DFT results

Crystal; Case; Functional; Remark; Result
clean (100) surface of TiN; "MoOCl4 adsorbed on a full inhibitor layer of aniline (bound by aniline → C6H6N* + ½ H2; 4.5 per nm²), less one molecule per cell,, 1.78 nm² surface unit cell, gas-phase pressure of 10 Pa"; transition-state theory on rev-vdW-DF2//r2SCAN+rVV10; "not checked against measurements; with estimated vibrations"; log10 of the equilibrium fractional coverage by the intact molecule, ignoring reactions (400 °C) 0.0
bare tungsten(110); "tetrakis(dimethylamido)hafnium adsorbed on a full inhibitor layer of butylphosphonic acid (bound by BuPO3H2 → PC4H10O3* + ½ H2; 5.4 per nm²), 1.48 nm² surface unit cell, gas-phase pressure of 10 Pa"; transition-state theory on rev-vdW-DF2//r2SCAN+rVV10; "not checked against measurements; with estimated vibrations"; log10 of the equilibrium fractional coverage by the intact molecule, ignoring reactions (250 °C) -9.9
amorphous SiO2 with 4.1 OH per nm²; "(cyclopentadienyl)trimethoxohafnium adsorbed on a full inhibitor layer of acetic acid (bound by AcOH + OH* → C2H3O2* + H2O; 3.4 per nm²), 1.45 nm² cell, gas at 10 Pa"; transition-state theory on rev-vdW-DF2//r2SCAN+rVV10; "not checked against measurements; one patch of a glass that a learned potential made; the slab has a lower form; with estimated vibrations"; log10 of the equilibrium fractional coverage by the intact molecule, ignoring reactions (250 °C) -13.5
a-Al2O3 (7.2 OH/nm²) bearing O-MoOCl3* from O-H* + MoOCl4 → O-MoOCl3* + HCl; H2 adsorbed, 1.11 nm² surface unit cell, gas-phase pressure of 10 Pa; transition-state theory on rev-vdW-DF2//r2SCAN+rVV10; "not checked against measurements; one patch of a glass that a learned potential made; the slab has a lower form"; log10 of the equilibrium fractional coverage by the intact molecule, ignoring reactions (250 °C) -8.3
bare ruthenium(0001); "(cyclopentadienyl)trimethoxohafnium adsorbed on a full inhibitor layer of aniline (bound by aniline → C6H6N* + ½ H2; 1.9 per nm²), 1.57 nm² surface unit cell, gas-phase pressure of 10 Pa"; transition-state theory on r2SCAN+rVV10; "not checked against measurements; with estimated vibrations"; log10 of the equilibrium fractional coverage by the intact molecule, ignoring reactions (250 °C) -6.8
amorphous Si3N4 with 4.3 NH2 and 4.3 NH per nm²; "HfI4 adsorbed on a full inhibitor layer of acetic acid (bound by AcOH + NH2* → C2H3O2* + NH3; 4.3 per nm²), 1.16 nm² cell, gas at 10 Pa"; transition-state theory on optB88-vdW//r2SCAN+rVV10; "not checked against measurements; one patch of a glass that a learned potential made; the slab has a lower form; with estimated vibrations"; log10 of the equilibrium fractional coverage by the intact molecule, ignoring reactions (250 °C) -2.2
amorphous HfO2 with 6.7 OH per nm²; "bis(cyclopentadienyl)dimethylhafnium adsorbed on a full inhibitor layer of aniline (bound by aniline + OH* → C6H6N* + H2O; 4.2 per nm²), 1.19 nm² cell, gas at 10 Pa"; transition-state theory on optB88-vdW//r2SCAN+rVV10; "not checked against measurements; one patch of a glass that a learned potential made; with estimated vibrations"; log10 of the equilibrium fractional coverage by the intact molecule, ignoring reactions (250 °C) -6.6
bare copper(111); "RuO4 adsorbed on a full inhibitor layer of pyrrole (bound by pyrrole → C4H4N* + ½ H2; 4.0 per nm²), less one molecule per cell,, 1.48 nm² surface unit cell, gas-phase pressure of 10 Pa"; transition-state theory on rev-vdW-DF2//r2SCAN+rVV10; "not checked against measurements; with estimated vibrations"; log10 of the equilibrium fractional coverage by the intact molecule, ignoring reactions (250 °C) 0.0